compound; space group; case; method; remark; result
InGaZnO4; P2/m; Ga-site Rh, ordered cation arrangement, net magnetization 1 μB (q = +1), 2 μB (q = 0); r²SCAN; this method missed its lab check; "transition level above valence band (+1/0) 0.81 eV; transition level below conduction band (+1/0) 0.98 eV"
HfO2 (polar orthorhombic, No. 29) doped with V on 3.12% of cation sites and N on 1.56% of anion sites; -; fully relaxed, one Hf31VO63N SQS, uniform shift-across (SA) switching path through Pbcm, O passing through the cation planes; HSE06 on r2SCAN+rVV10 geometries; not checked against measurements; switching barrier 192.0 meV per formula unit
gas-phase protolytic ligand exchange between AlF3 and (CH3)2NNH2 forming Al(CH3N(CH3)NH)F2 and HF; -; -; ωB97X-D3(BJ); -; "Al-F distance (reacting bond in the first reactant) 1.64 Å; Al-F Mayer bond order (reacting bond in the first reactant) 1.15; Hirshfeld charge on the Al in the first reactant 0.86 e; H-N distance (reacting bond in the second reactant) 1.01 Å; H-N Mayer bond order (reacting bond in the second reactant) 0.99"
elementary step *CH3CH2CH → *CH3CH2C + *H over Sc/Si-terminated ScSi(010) (lattice parameters ordered c < a < b); -; -; r2SCAN+rVV10//rev-vdW-DF2; "the same calculation in rev-vdW-DF2 missed its lab check; the program warned about an electronic state"; activation barrier from the adsorbed reactant 0.97 eV
bare C54-TiSi2(001); -; O atom (bonded to H and O) of intact adsorbed H2O2, coverage 0.64 per nm²; r2SCAN+rVV10; "the thin slab distorts; the surface is metastable, as it has a lower form; at best metastable, as a reacted form is lower"; "bond length O-H 0.98 Å; bond length O-O 1.49 Å; height above the adsorbate-free surface's top heavy atom 3.0 Å"
a shorted capacitor of tetragonal (P4mm) PbTiO3 (001) between Cu(001) electrodes; -; 17 cation planes thick, ending in PbO, fcc Cu strained to fit the film, abrupt single-domain model; PBEsol with a finer k-mesh on r2SCAN+rVV10 geometries; "the same calculation in r2SCAN+rVV10 missed its lab check; the electrode is strained by up to 8.7%; a band edge is near the Fermi level in r2SCAN+rVV10, so carriers may spill into the film; includes any change in the interface's bonding"; change in the electron barrier on polarization switching (pointing away from the electrode minus toward it) 1.08 eV
amorphous Si2N2O; -; reaction Si-O + HF → Si-F + H-O of one molecule with one Si-O bond, at one 1.63 Å bond picked for a low transition state, with the attacked Si bonded to 3 O and 1 N, and the leaving O to 2 Si at an angle of 122° to the bond; PBE0-D3(BJ) on r2SCAN+rVV10 geometries; "a learned potential made the glass; the attacked bond doesn't fully break"; "calculated gap of the cell at Γ (at the transition state) 5.90 eV; calculated gap of the cell at Γ (in the product) 5.88 eV"
amorphous HfO2 with 6.7 OH per nm²; -; reaction SiPh(OMe)3 → SiPh(OMe)2* + OMe* (SiPh(OMe)3 = trimethoxy(phenyl)silane), 1.19 nm² cell, gas at 10 Pa; transition-state theory on HSE06-D3(BJ)//r2SCAN+rVV10; "r2SCAN+rVV10 missed its lab check on sticking probabilities; a lower path may exist; a proton moves first, over the path's highest saddle; includes a surface proton's move; one patch of a glass that a learned potential made; other bonds change too"; log10 of the rate constant of the reaction from the adsorbed state in s⁻¹ (250 °C) 12.3
reaction TaF5(g) + 4/3 (CH3)2NNH2(g) → TaN(s) + 5/3 HCN(g) + CH4(g) + 5 HF(g); -; -; rev-vdW-DF2; this method missed its lab check, putting depositions too far uphill; "electronic reaction energy 4.36 eV; reaction free energy with each gas at 1 bar (200 °C) 0.47 eV; reaction free energy with each gas at 1 bar (300 °C) -0.25 eV; reaction free energy with each gas at 1 bar (400 °C) -0.98 eV"
cyclic CH(O)CH2CHCHCHCH adsorbed on the Mo(110) surface; -; -; rev-vdW-DF2; -; "net Bader charge on the adsorbate -1.61 e; work function change on adsorption (one adsorbate per 1.12 nm²) -0.91 eV; highest harmonic wavenumber of the adsorbate 3035 cm-1"
amorphous In-Ga-Zn oxide (In:Ga:Zn = 1:1:4); -; O atom (bonded to 4 Zn at 1.94 to 2.02 Å), defect-free, quenched sample 2; HSE06 on r2SCAN geometries; "such values missed their lab check; a learned potential made the glass"; quadrupole coupling C_Q of ¹⁷O 2.72 MHz
the gas-phase dissociation LaCl3(OH2) → LaCl3 + H2O; -; -; PBE0-D3(BJ)//ωB97X-D3(BJ); not checked against measurements; bond dissociation energy at 0 K 0.97 eV